(10-10)-oriented hexagonal Sc2Ni3Si surface (space group P6_3/mmc), t_film = 4.3 Å by r2SCAN+rVV10 -> electronic DOS in a window of about ±0.2 eV centered on the Fermi energy 0.526 states/eV per atom
SrMgAl4 (space group P6/mmm), (10-10) surface, 4.0 Å film by GGA-PBEsol (remark: doubtful) -> electronic DOS in a window of about ±0.2 eV centered on the Fermi energy 0.495 states/eV per atom
(110)-oriented cubic HfPdCuIn surface (space group F-43m), t_film = 13.6 Å by GGA-PBEsol -> electronic DOS in a window of about ±0.2 eV centered on the Fermi energy 0.557 states/eV per atom
(110)-oriented tetragonal MgRh2Al surface (space group P4/mmm), t_film = 4.2 Å by GGA-PBEsol -> electronic DOS in a window of about ±0.2 eV centered on the Fermi energy 0.693 states/eV per atom